Calculated properties

Formula	Symmetry	Case	Functional	Remark	Result
single H atom on freestanding graphene with one C monovacancy	-	-	transition-state theory on RPBE-D3(0) on r2SCAN+rVV10 geometries	not checked against measurements; only between two bound sites, not for getting free; leaving the opening costs more; rough, by a factor of ten or more; no tunnelling	log10 of the rate of crossing the barrier through the sheet in s⁻¹ (from where it lands, 25 °C) 0.0; log10 of the rate of crossing the barrier through the sheet in s⁻¹ (from where it lands, 400 °C) 7.4
corundum (aluminum oxide)	-	Cl_O–V_Al complex, charge +1, spin 1/2, about C1 symmetry, nucleus: Al with 6 O at 1.80 to 1.98 Å, 1.92 Å from the atom with the most spin	DD-PBE0 on HSE06 geometries	the ground state is unsure	net spin on the atom (in its Voronoi cell) -0.004 electrons
Σ65 (11 3 0)[001] symmetric tilt grain boundary in bcc Mo	-	-	PBEsol + Landauer transport	the same calculation in r2SCAN missed its lab check	specific resistance 0.585 fΩ m²; mean electron reflection probability 42.6 %; Landauer conductance per area 0.7283 ×10¹⁵ S/m²
SiCl₂CH₂CHCH₂ on Si-terminated CoSi₂(111)	-	-	rev-vdW-DF2	-	longest Si-Cl bond length within the adsorbate 2.12 Å
gaseous CF3SF5	-	name: trifluoromethylsulfur pentafluoride	PBE0-D3(BJ)//ωB97X-D3(BJ)	-	vertical ionization energy 13.51 eV
a parallel bilayer of GaSe-type AlTe on InSe in AbbA BccB stacking	-	sites lettered from the bottom, anions in capitals, strained to a common lattice	rev-vdW-DF2	not checked against measurements	valence band maximum relative to the vacuum above -5.403 eV; conduction band minimum relative to the vacuum above -4.430 eV
GaN (gallium nitride)	-	Cr_Ga center, charge +1, spin 1, about C3v symmetry, nucleus: Ga with 4 N at 1.93 to 2.00 Å, 3.18 Å from the atom with the most spin, mean of 3 alike	PBEsol on HSE06 geometries	-	quadrupole coupling eQVzz/h of ⁶⁹Ga 17.1 MHz; net spin on the atom (in its Voronoi cell) 0.008 electrons
a-InGaZnO₄ at a low density of 4.75 g/cm³	-	Ga atom (neighbours O at 1.79, 1.82, 1.83 and 1.96 Å; nearest metal Zn at 3.17 Å; 2.59 Å from the defect) at interstitial H (charge +1; as a hydroxyl; nearest metals Zn at 2.5 Å, In at 2.6 Å, Ga at 2.6 Å, Zn at 2.6 Å and Zn at 2.8 Å)	LAK on r2SCAN geometries	such values missed their lab check; a learned potential made the glass; includes a lasting rearrangement of the glass	quadrupole coupling C_Q of ⁷¹Ga 23.1 MHz; field-gradient asymmetry η 0.76
hydroxylated m-HfO₂(-111) with terminal and bridging OH coverages of 2.3 and 2.3 nm⁻²	-	C atom (bonded to H, 2 C and Co; one of 5 alike) of intact adsorbed CoCp(CO)2, coverage 0.76 per nm²	HSE06 ΔSCF on r2SCAN+rVV10 geometries	its lab check passed, but had no case like this; a bond of the surface opens; less sure, as electrons probably drifted into a level that the hole pulls down	core-level C 1s binding energy (from the vacuum level of the adsorbate-free surface, calibrated to one measured line) 289.82 eV
wurtzite Al₀.₇₅Sc₀.₂₅N with 16.7% Ga on the cation sublattice	-	(0001) film at 0% biaxial strain, one quasi-random Al28Sc12Ga8N48 cell, single domain	r2SCAN meta-GGA	the same calculation in r2SCAN+rVV10 missed its lab check	piezoelectric constant d33,f of a clamped film (along its normal) 7.44 pm/V
AB-type thermal ALD process for Al₃Ta (A = TaCl₅, B = AlH₃(N(CH₃)₃)) on Al₃Ta(110) with Al termination	-	doses: 10 Pa for 2 s then 100 Pa for 10 s, with 5 s purges	a mean-field microkinetic model on r2SCAN+rVV10//rev-vdW-DF2 (worse than guessing on published processes)	this model missed its lab check; some by-products' volatility is assumed; saturation is unsure, as dense layers rebuild the surface; no growth of Al3Ta; that may be false, as this functional puts deposition too far uphill	net Al growth per cycle (100 °C) 0.00 atoms/nm²; net Ta growth per cycle (100 °C) 0.00 atoms/nm²
layered hexagonal (held flat) GaN with Zn on 4.17% of the cation sites and Zr on 4.17% of the cation sites	-	stress-free, one quasi-random Ga44Zn2Zr2N48 cell	r2SCAN+rVV10	not checked against measurements	lattice constant a 3.323 Å; lattice constant c 4.711 Å
reaction Ti(HN(CH3)2)(N(CH3)2)2(NH2)(Cp)* → Ti(N(CH3)2)2(NH2)(Cp)* + HN(CH3)2* on N/Ti-terminated TiN(100)	-	-	r2SCAN+rVV10//rev-vdW-DF2	this method puts whole depositions too far uphill	reaction energy (each species adsorbed separately) -1.53 eV
an isolated pair of neutral In and Cs atoms	-	lowest electronic state found	scalar-relativistic r2SCAN	-	highest occupied orbital energy (0.35 Å apart) -2.27 eV; highest occupied orbital energy (0.4 Å apart) -2.72 eV; highest occupied orbital energy (0.45 Å apart) -5.36 eV; highest occupied orbital energy (0.5 Å apart) -6.43 eV; highest occupied orbital energy (0.6 Å apart) -4.60 eV; highest occupied orbital energy (0.7 Å apart) -3.82 eV
gaseous AsH2Br	-	name: bromoarsine	B2GP-PLYP-D3(BJ)//ωB97X-D3(BJ)	-	vertical ionization energy 9.90 eV
Al(C₂H₅)₃(ads) → Al(C₂H₅)₂(ads) + C₂H₅(ads) on θ-CuAl₂(001) (Al termination, acetylacetonate precoverage 1.1 nm⁻²)	-	1.83 nm² cell, acac: acetylacetonate	optB88-vdW//rev-vdW-DF2	the same calculation in rev-vdW-DF2 missed its lab check on clean surfaces' barriers; the clean surface's cell may differ in width	energy of the transition state less that on the clean surface, both relative to the gas -0.24 eV
isolated neutral O–Ga atom pair	-	lowest electronic state found	scalar-relativistic r2SCAN	-	energy of the next electron configuration found above the lowest (0.125 Å apart) 0.52 eV; energy of the next electron configuration found above the lowest (0.15 Å apart) 0.12 eV; energy of the next electron configuration found above the lowest (0.2 Å apart) 0.36 eV; energy of the next electron configuration found above the lowest (0.25 Å apart) 0.51 eV; energy of the next electron configuration found above the lowest (0.3 Å apart) 0.77 eV; energy of the next electron configuration found above the lowest (0.6 Å apart) 0.49 eV
gas-phase reaction AlCp3 + H2O → AlCp2(OH) + CpH	-	-	transition-state theory on ωB97M-V//PBE0-D3(BJ)	not checked against measurements; the reactants first form a complex; the barrier from the reactants' complex may be much higher	log10 of the rate per molecule in s⁻¹ under 100 Pa of the co-reactant (200 °C) 4.6; log10 of the rate per molecule in s⁻¹ under 100 Pa of the co-reactant (300 °C) 4.0; log10 of the rate per molecule in s⁻¹ under 100 Pa of the co-reactant (400 °C) 3.7
non-crystalline In₂O₃	-	In atom (bonded to 6 O; 3.56 Å from the defect) at an O vacancy (charge +2; the missing O was bonded to 3 In; nearest metals In at 2.1 Å, In at 2.1 Å, In at 2.3 Å, In at 3.5 Å and In at 3.6 Å)	r2SCAN meta-GGA	such values missed their lab check, which had only other elements; a learned potential made the glass; includes a lasting rearrangement of the glass	quadrupole coupling C_Q of ¹¹⁵In -142 MHz; field-gradient asymmetry η 0.89
amorphous Ta₂O₅ with 4.7×10¹⁴ OH/cm²	-	reaction O-H* + Ru(acac)3 → O-Ru(acac)2* + Hacac (Ru(acac)3 = tris(acetylacetonato)ruthenium), 1.27 nm² cell, gas at 10 Pa	transition-state theory on rev-vdW-DF2//r2SCAN+rVV10	this method missed its lab check on sticking probabilities; crowded by its periodic images; one patch of a glass that a learned potential made; the slab has a lower form	log10 of the net rate per site in s⁻¹, ignoring competing reactions (150 °C) -5.8; log10 of the net rate per site in s⁻¹, ignoring competing reactions (250 °C) -4.5; log10 of the net rate per site in s⁻¹, ignoring competing reactions (350 °C) -4.4; log10 of the net rate per site in s⁻¹, ignoring competing reactions (450 °C) -4.4
aqueous conversion of [Cu(NO3)2(H2O)4] (octahedral, doublet, ligand bound by 2 O) to [Cu(NO3)2(H2O)3] (square pyramidal, doublet, ligand bound by 2 O)	-	balanced by liquid water; ligand, in any protonation state: nitrate	ωB97M-V/SMD//B3LYP-D4 with no outer waters	not checked against measurements	standard Gibbs energy change at 25 °C -7.1 kJ/mol
the gas-phase reaction Hf(CH3O)(MeCp)2(CH3) + B(OH)(OSiH3)2 → Hf(OB(OSiH3)2)(CH3O)(MeCp)(CH3) + MeCpH	-	second reactant: a molecular model of boron's hydroxyl; surface modeled: silica; MeCpH: 1-methylcyclopentadiene	r2SCAN-D4//ωB97X-D3(BJ)	not checked against measurements	reaction enthalpy at 298 K -19.3 kJ/mol
the aqueous cleavage of the Ge-Si bond of GeH2(SiH3)-SiH3 (a cluster model of SiGe) by H3PO4	-	3 further explicit waters, etchant at 1 mol/L, direct path with no adduct	PBE0-D3(BJ)/SMD//B3LYP-D4	this method missed its lab check; the change with temperature is unreliable; ωB97M-V's barriers for Ge and SiGe are far above those from measured etch rates	log10 of the Eyring rate per bond in s⁻¹ (80 °C, 1 mol/L of etchant) -15.3; log10 of the Eyring rate per bond in s⁻¹ (160 °C, 1 mol/L of etchant) -11.9
single Mo atom adsorbed on Al(100)	-	-	RPBE	the same calculation in r2SCAN+rVV10 missed its lab check on barriers; the adatom is metastable, as it's lower once it enters or rearranges the surface; functionals disagree on its spin	barrier for exchange with a surface atom 0.110 eV
surface step WO(CH₃)F₃* + H* → WOF₃* + CH₄* on the (110) face of tungsten	-	-	harmonic transition-state theory on r2SCAN+rVV10//rev-vdW-DF2	the same calculation in rev-vdW-DF2 missed its lab check on barriers	log10 of the forward rate constant in s⁻¹ (200 °C, per site at unit coverages) -1.1; log10 of the forward rate constant in s⁻¹ (300 °C, per site at unit coverages) 1.5; log10 of the forward rate constant in s⁻¹ (400 °C, per site at unit coverages) 3.4; log10 of the backward rate constant in s⁻¹ (300 °C, per site at unit coverages) -1.0
gas-phase dissociation GeH3(OMe) → GeH2(OMe) + H	-	-	PBE0-D3(BJ)//ωB97X-D3(BJ)	not checked against measurements	bond dissociation energy at 0 K 3.37 eV
AlN (aluminum nitride)	P6₃mc, no. 186	wurtzite structure, in shear on (11-22) along [-1-123], other stresses relaxed	HSE06 on r2SCAN geometries	on a coarse k-mesh that may miss the band edges	band gap (at r2SCAN's highest stress) 4.54 eV
α-quartz silica	P3₂21, no. 154	Hg_Si center, in its lowest form at each charge	HSE06 hybrid DFT	not checked against measurements	transition level above valence band (-1/-2) 3.77 eV; pressure coefficient of the transition level's height above the valence band (-1/-2) 17 meV/GPa; pressure coefficient of the transition level's depth below the conduction band (-1/-2) 88 meV/GPa
hydroxylated (0001)-oriented wurtzite ZnO surface with 5.6 × 10¹⁴ bridging OH/cm²	-	band of the antisymmetric Mo-O stretch of O bonded to Mo and Zn (one mode per cell) at the reacting site after the step O-H* + MoO2Cl2 → O-MoO2Cl* + HCl, 1.1 nm² cell	rev-vdW-DF2	not checked against measurements; the slab has an unscreened polarization field; the product may have lower forms	infrared intensity (per cell, field normal to the surface) 0.6 km/mol
H atom elimination from CH₃CHF₂ upon gas-phase electron capture to leave the CH₃CF₂⁻ anion	-	parent molecule: 1,1-difluoroethane	B2GP-PLYP-D3(BJ)//ωB97X-D3(BJ)	not checked against measurements	thermochemical threshold energy at 0 K 3.57 eV
gaseous Ta(SiH3)F4	-	name: tetrafluoro(silyl)tantalum	ωB97M-V without VV10//ωB97X-D3(BJ)	not checked against measurements	mean static electronic polarizability 10.9 Å³
polar orthorhombic (Pca21) ZrO2 with Y on 6.25% of the cation sites and compensating vacancies on 1.56% of the O sites	-	(001) film at -2% biaxial strain, one quasi-random Zr30Y2O63 cell, uniform polarization reversal with oxygen crossing the cation planes, through Pbcm	DFT-LDA	the same calculation in r2SCAN+rVV10 missed its lab check; real films switch at far lower fields	intrinsic coercive field from the path's steepest slope (forward) 17.6 MV/cm; intrinsic coercive field from the path's steepest slope (backward) 18.5 MV/cm